DFT results

[DFT-r2SCAN] rhombohedral Hf₂GaN in R-3m, (0001) facet, top layer Ga, then Hf: work function = 4.29 eV
[DFT-r2SCAN] tetragonal MnPt₄Zn₃ in I4/mmm, (101) facet, top layer half a layer of Zn, then Pt, Zn, Pt and Mn: work function = 4.71 eV
[DFT-r2SCAN] SrLaRh4 in F-43m, (111) surface, ending in Rh over La: work function = 2.93 eV
[DFT-r2SCAN] orthorhombic Zr₆Zn₅Ga in Immm, (001) facet, top layer Zr₂Zn₂, then Zr₂ZnGa: work function = 4.13 eV
[DFT-r2SCAN] tetragonal Pt₅AlP in P4/mmm, (101) facet, top layer Pt, then Pt and Pt: work function = 4.91 eV
[DFT-r2SCAN] Ca2Pd2Ge in Fdd2, (100) surface, ending in half a plane of Ge over CaPd: work function = 3.38 eV
[DFT-r2SCAN] monoclinic Sr₆ScRu₂O₁₂ in C2/m, (001) facet, top layer O, then 2 O: work function = 2.45 eV
[DFT-r2SCAN] Mg2Pd4Ga3 in C2/m, (20-3) surface, ending in Ga over Pd: work function = 4.27 eV
[DFT-r2SCAN] cubic Cu₇Si in Fm-3m, (110) facet, top layer 4 Cu, then Cu₃Si: work function = 4.34 eV
[DFT-r2SCAN] orthorhombic Ta₃W in Cmmm, (110) facet, top layer 2 Ta, then TaW: work function = 3.87 eV
[DFT-r2SCAN] cubic LaCu₁₃ in Fm-3c, (110) facet, top layer half a layer of LaCu, then Cu: work function = 3.68 eV
[DFT-r2SCAN] Sc3As2S in P-3m1, (10-10) surface, ending in Sc (out of ScAs) over As (out of ScAs) and ScS: work function = 2.70 eV
[DFT-r2SCAN] tetragonal YTiRuSi₂ in I-4m2, (001) facet, top layer half a layer of Si, then Y: work function = 4.57 eV
[DFT-r2SCAN] Ti2AlC in R3m, (01-12) surface, ending in Ti over C, Ti and Al: work function = 3.17 eV
[r²SCAN+rVV10] monoclinic La₆Ir₂Te₃Se in C2/m, (20-1) facet, top layer Te, then 3 La: work function = 3.84 eV
[DFT-r2SCAN] orthorhombic NbMnP in Pnma, (100) facet, top layer Nb, then Nb: work function = 4.06 eV